DFT results

Formula	System	Theory	Remark	Shortest bond length Ga-N [Å]	Longest bond length Ga-N [Å]	Bond length Ga-O (to the adsorbate) [Å]
bare GaN(10-10)	surface Ga atom (bonded to 3 N, and to O of the adsorbate; level with the adsorbate-free surface's top heavy atom) beside the adsorbed product of the step MoO2Cl2 → MoO2Cl* + Cl*, coverage 1.01 per nm²	r2SCAN+rVV10	the product may have lower forms	1.82	1.98	1.96